{"formula": "amorphous HfO₂ film on amorphous InGaZnO₄", "case": "O vacancy with added 2 F (charge +2; 0.9 Å into the amorphous HfO2 from the interface; nearest its centre are O at 0.8 Å, Hf at 1.8 Å and F at 1.9 Å) in a stack", "xc": "PBEsol on HSE06 geometries", "remark": "atoms' shifts narrowly missed their lab check; one small model of the interface; includes a wider rearrangement of the stack; atoms move off their sites", "initial-state contribution to the defect-induced O 1s binding-energy shift ΔEB of an individual atom 4.0 Å from the defect center (algebraically higher of 2 distinct shifts at that distance) [eV]": 0.18, "defect-induced initial-state In 3d CLS of a single atom at 4.1 Å from the centre of the defect [eV]": 0.02, "defect-induced initial-state O 1s CLS of a single atom at 4.1 Å from the centre of the defect [eV]": -0.18, "defect-induced initial-state O 1s CLS of a single atom at 4.4 Å from the centre of the defect [eV]": -0.03, "defect-induced initial-state O 1s CLS of a single atom at 4.9 Å from the centre of the defect [eV]": 0.34, "defect-induced initial-state O 1s CLS of a single atom at 5.2 Å from the centre of the defect [eV]": 0.24}
{"formula": "Mg-doped SrTiO₃ perovskite (1 Mg replacing Sr per 8 f.u.)", "case": "stress-free, space group Amm2, pseudocubic axes a ≤ b ≤ c, single domain at 0 K and fixed strain", "xc": "LDA", "remark": "the same calculation in r2SCAN+rVV10 missed its lab check; the cell is polar, so this may be a frozen ferroelectric's response; omits the quantum motion that keeps real SrTiO3 non-polar", "orientationally averaged static dielectric constant": 81.1, "total (electronic + ionic) dielectric constant along a": 134, "εb(0)": 54.5, "static εr along c": 54.5}
{"formula": "amorphous gallium zinc oxide with an atomic Ga:Zn ratio of 1:2", "case": "Zn atom (bonded to 5 O; 3.98 Å from the defect) at an O vacancy holding one H (charge -1; as H on metal; the missing O was bonded to 2 Ga and 1 Zn; nearest metals Zn at 1.6 Å, Ga at 1.8 Å, Zn at 3.0 Å, Ga at 3.2 Å and Zn at 3.3 Å)", "xc": "HSE06 on r²SCAN geometries", "remark": "such values missed their lab check; a learned potential made the glass; metals trap two of the electrons, and in HSE06 such forms are almost never as stable as charge +1", "electric quadrupole interaction constant C_Q(⁶⁷Zn) [MHz]": 16.5}
{"formula": "Σ3 (112) symmetric tilt grain boundary about the [1-10] axis in CsCl-type RuAl, with Si substituting for Al", "case": "segregant areal density 2.29 nm^-2", "xc": "LAK + Landauer transport", "remark": "the same calculation in r2SCAN missed its lab check on pure metals' clean boundaries; the solute hardly binds there; the solute's site lies off the boundary plane; may not be converged", "solute-induced increase in specific grain boundary resistance [fΩ m²]": 0.015, "RA product [fΩ m²]": 0.712, "R̄ [%]": 49.3, "area-normalised Landauer conductance, G/A [×10¹⁵ S/m²]": 0.6921}
{"formula": "bare Mo(110) surface", "case": "reaction MoO2Cl2 → MoO2Cl* + Cl* at a full inhibitor layer of aniline (bound by aniline → C6H6N* + ½ H2; 2.6 per nm²), A = 1.54 nm² per cell", "xc": "optB88-vdW//r²SCAN+rVV10", "remark": "not checked against measurements; the top may be a constrained point on the way into the layer", "saddle-point energy relative to the isolated reactants [eV]": -0.19}
{"formula": "Sn(OH)₃–OSn(OH)₃ + H2O (aqueous Sn–O cleavage, SnO₂ cluster model)", "case": "extra explicit H2O: 3, medium: pure water, reaction: hydrolysis", "xc": "LC-ωPBE-D3(BJ)/SMD//B3LYP-D4", "remark": "this method missed its lab check; the change with temperature is unreliable; the metal has fewer neighbors than in many solids, so may react far more easily than its film; the metal may hold too few waters; ωB97M-V's barriers on metals are below measured ones; forms with a further bridge, which can be much lower, were left out", "decadic logarithm of the Eyring–Polanyi rate per bond in s⁻¹ at 80 °C in neat water": 6.1, "decadic logarithm of the Eyring–Polanyi rate per bond in s⁻¹ at 160 °C in neat water": 7.3}
{"formula": "gaseous MoF2Cl3⁻", "case": "triplet, anion of: trichlorodifluoromolybdenum", "xc": "ωB97M-V//ωB97X-D3(BJ)", "remark": "the singlet is spin-contaminated, so the true gap is probably about twice this", "ΔE_elec(singlet − triplet) [eV]": 0.32}
{"formula": "β-Ga2O3 (C2/m) with In on 8.33% of the Ga sites (3.2×10²¹ cm⁻³)", "case": "periodic array of neutral dopants, site beside 6 O, at the undoped r2SCAN lattice, no spin-orbit coupling", "xc": "HSE06 on r²SCAN geometries", "remark": "not checked against measurements", "root-mean-square matrix element for electron scattering by dopants, multiplied by the cell volume, at wavevector transfer 0.87 Å⁻¹ and 1.74 eV from the band edge [eV Å³]": 19}
{"formula": "one Hf atom on a perfect, vacancy-free 1T-TiS₂ ML sheet (freestanding)", "case": "at the minimum-energy position", "xc": "r²SCAN+rVV10", "remark": "the spin state depends on the k-mesh; a lower state that displaces an atom of the sheet isn't counted", "μ_Hf (Hirshfeld) [Bohr magnetons]": 0.14, "total magnetic moment [Bohr magnetons]": 2.06}
{"formula": "polar orthorhombic (Pca21) Hf₀.₅Zr₀.₅O₂ with Ce on 6.25% of the cation sites", "case": "ε = +2% (biaxial), (001) film, Hf₁₅Zr₁₅Ce₂O₆₄ SQS supercell, uniform P reversal, spacer and polar layers trading places", "xc": "HSE06 on r²SCAN+rVV10 geometries", "calculated band-gap energy (at the transition state) [eV]": 3.93}
{"formula": "diamond cubic elemental silicon", "case": "H at an interstitial site adjacent to O at an interstitial site (Hᵢ–Oᵢ), charge -1, Cs symmetry, atom: the defect's O, with 2 Si as neighbours", "xc": "r2SCAN", "∠(Si–O–Si) [deg]": 174}
{"formula": "low-density amorphous structure of InGaZnO₄ at 5.24 grams per cubic centimetre", "case": "Ga atom (with a share of the trapped electrons; neighbours O at 1.88, 1.91 and 1.93 Å; nearest metal Zn at 2.51 Å; 1.46 Å from the defect) at an O vacancy (charge 0; the missing O was bonded to 1 In, 1 Ga and 1 Zn; nearest metals Ga at 1.5 Å, Zn at 1.7 Å, In at 2.3 Å, Zn at 3.0 Å and Zn at 3.2 Å)", "xc": "r2SCAN", "remark": "a learned potential made the glass; the structure isn't a minimum in HSE06", "Δns in the atomic sphere relative to the same atom without the defect": 0.11}